First-principles data

[HSE06 with spin–orbit coupling] InGaSb (6.25% In)/InAs, coherently strained to (001)-oriented GaSb: conduction band discontinuity ΔEc (positive if higher in the second layer) = -0.827 eV, valence band discontinuity ΔEv (positive if higher in the first layer) = 0.590 eV, calculated band gap of the first layer = 0.499 eV, calculated band gap of the second layer = 0.263 eV
[r²SCAN+rVV10] HfO2(001) [P4_2/nmc]/AlF3(01-12) [R-3c]: work of separation (WoS) = 1.56 J/m^2, shortest nearest-neighbor distance across the interface = 1.85 Å, interface dipole potential = -1.47 eV
[r²SCAN+rVV10] Fm-3m Pb(100) on P4/mmm Ca3BN3(110): shortest nearest-neighbor distance across the interface = 2.40 Å, interface dipole potential = 1.58 eV
[DFT (r2SCAN)] bromine in silver at 550 K: intergranular segregation free energy = -0.518 eV, segregation energy at the most favorable site = -0.695 eV, volume increase per atom of solute in solid solution = 10.7 Å3
[r²SCAN+rVV10] 1L-ZrSe3/1L-BiITe: areal binding energy = 13.9 meV/Å², d_interlayer = 3.61 Å, interface dipole energy = -0.00881 eV
[r²SCAN+rVV10 with HSE06 band edges] I41md TaP(103) on Pmn21 Ag3AsS4(010), fit 2 (remark: this method failed a lab check: a barrier's change between two metals on one substrate): n-type Schottky barrier = 0.801 eV, p-type Schottky barrier = 0.788 eV
[DFT (r2SCAN)] TiIrGe (Pnma, No. 62): net magnetic moment μ = 0.00 μ_B/atom
[r²SCAN+rVV10] I41/a SrZnF4(101) on I-42d CuInS2(101): work of separation (WoS) = 1.03 J/m^2, shortest nearest-neighbor distance across the interface = 2.13 Å, interface dipole potential = -0.225 eV